First-principles data

## LuScSi2O7 (space group C2)
PBE results
hole eff. mass (directional harmonic avg.): 2.774 m0

## Sr2HfTiO6 (space group No. 38)
revPBE results
remark: doubtful
hole eff. mass (directional harmonic avg.): 1.394 m0

## CdGeO2 (space group No. 129), on the lattice of CdSnO2
r2SCAN+rVV10 results
remark: doubtful
hole eff. mass (directional harmonic avg.): 1.869 m0

## HgZn3S3Te (space group No. 8)
r²SCAN results
remark: doubtful
hole eff. mass (directional harmonic avg.): 0.447 m0

## Pb2HfTiO6 (space group No. 25)
PBE results
remark: doubtful
hole eff. mass (directional harmonic avg.): 0.553 m0

## AlIn2Ga3N6 (space group No. 8), +1.5% uniaxial strain along [100], other dimensions held
WC results
hole eff. mass (directional harmonic avg.): 0.314 m0

## elpasolite Cs2NaBiF6 (space group No. 225)
PBEsol+D3(BJ) results
hole eff. mass (directional harmonic avg.): 5.464 m0

## In6AlGaSe8 (space group No. 38)
rSCAN results
hole eff. mass (directional harmonic avg.): 0.437 m0

## InB2AlP4 (space group Amm2)
AM05 results
hole eff. mass (directional harmonic avg.): 0.265 m0

## InAlP2 (space group No. 160)
PBE results
hole eff. mass (directional harmonic avg.): 0.298 m0

## Cs2Ge2Cl3Br3 (space group No. 115)
PBEsol results
hole eff. mass (directional harmonic avg.): 0.045 m0

## Li7TaO6 (space group No. 146), +1.5% biaxial strain in the (0001) plane, other dimensions held
PBEsol results
remark: doubtful: the differences between the cells may be largely numerical noise or rounding
hole eff. mass (directional harmonic avg.): 1.166 m0

## chalcopyrite NaPN2 (space group No. 122)
GLLB-SC results
remark: doubtful
hole eff. mass (directional harmonic avg.): 1.805 m0

## SnSiSe4 (space group No. 5), -4.5% biaxial strain in the (010) plane
PBEsol results
remark: doubtful
hole eff. mass (directional harmonic avg.): 0.673 m0

## BaSrZrTiO6 (space group No. 25), +1.5% uniaxial strain along [001], other dimensions held
vdW-DF-C09 results
remark: doubtful
hole eff. mass (directional harmonic avg.): 1.261 m0

## MgCd3Zn3O7 (space group No. 8), +0.8% uniaxial strain along [001]
revPBE+D3 results
remark: doubtful
hole eff. mass (directional harmonic avg.): 0.381 m0